Calculated properties

compound & symmetry & system & functional & remark & result \\
\hline
discandium carbide & #166 & neutral vacant Sc site, 36-atom cell & DFT (r2SCAN) & - & mean outward shift of the defect site's first shell of neighbours 0.233 Å; largest shift of a host atom 0.255 Å \\
Pb4CdSe2Te3 & Cm & neutral Cd-on-Pb antisite (site 4 of 4), 30-atom cell & hybrid DFT (HSE06) & - & mean outward shift of the defect site's first shell of neighbours -0.151 Å; largest shift of a host atom 0.168 Å \\
In$_4$AgAu$_{15}$ & #123 & neutral vacant In site (site 2 of 2), 40-atom cell & DFT (r2SCAN) & - & mean outward shift of the defect site's first shell of neighbours -0.066 Å; largest shift of a host atom 0.110 Å \\
Ir$_2$SrSi$_2$ & #139 & neutral Ir on the Si site, 45-atom cell & DFT (r2SCAN) & - & mean outward shift of the defect site's first shell of neighbours -0.003 Å; largest shift of a host atom 0.048 Å \\
Y2Rh3Si & R-3m & neutral Si vacancy, 24-atom cell & DFT (r2SCAN) & - & mean outward shift of the defect site's first shell of neighbours 0.049 Å; largest shift of a host atom 0.097 Å \\
Pb4SSe2Te & P-1 & neutral Te-on-S antisite, 32-atom cell & DFT (r2SCAN) & - & mean outward shift of the defect site's first shell of neighbours 0.154 Å; largest shift of a host atom 0.173 Å \\
Mo$_2$TiWTe$_8$ & #187 & neutral W on the Mo site, 48-atom cell & r2SCAN+rVV10 & - & mean outward shift of the defect site's first shell of neighbours 0.000 Å; largest shift of a host atom 0.007 Å \\
gasparite-(La) (lanthanum arsenate) & - & neutral vacant As site, 24-atom cell & hybrid DFT (HSE06) & - & mean outward shift of the defect site's first shell of neighbours -0.412 Å; largest shift of a host atom 1.459 Å \\
barium bismuth oxyborate & #12 & neutral vacant Bi site, 42-atom cell & hybrid DFT (HSE06) & - & mean outward shift of the defect site's first shell of neighbours 0.141 Å; largest shift of a host atom 1.725 Å \\
Sr2ScZrO6 & P21/c & neutral Zr vacancy, 40-atom cell & DFT (r2SCAN) & - & mean outward shift of the defect site's first shell of neighbours 0.064 Å; largest shift of a host atom 0.356 Å \\
TaMoCN & P3m1 & neutral Mo vacancy (site 2 of 2), 32-atom cell & DFT (r2SCAN) & - & mean outward shift of the defect site's first shell of neighbours 0.059 Å; largest shift of a host atom 0.144 Å \\
CrRb$_2$H$_5$ & #123 & neutral vacant H site (2-fold site), 32-atom cell & DFT (r2SCAN) & not the ground state & mean outward shift of the defect site's first shell of neighbours 0.030 Å; largest shift of a host atom 0.057 Å \\
BiZr$_2$O$_2$ & #139 & neutral vacant Bi site, 25-atom cell & DFT (r2SCAN) & doubtful: the result may have an error that comes from the set-up or the analysis & mean outward shift of the defect site's first shell of neighbours -0.036 Å \\
ZnSnSeTe & #8 & neutral vacant Se site, 36-atom cell & r2SCAN+rVV10 & - & mean outward shift of the defect site's first shell of neighbours 0.438 Å; largest shift of a host atom 1.519 Å \\
Ca2Pt3InGa4 & P-4m2 & neutral Pt-on-Ga antisite (site 1 of 3), 30-atom cell & DFT (r2SCAN) & - & mean outward shift of the defect site's first shell of neighbours 0.121 Å; largest shift of a host atom 0.146 Å \\
TcCs$_2$Br$_4$I$_2$ & #139 & neutral vacant I site, 36-atom cell & DFT (r2SCAN) & - & mean outward shift of the defect site's first shell of neighbours 0.523 Å; largest shift of a host atom 0.523 Å \\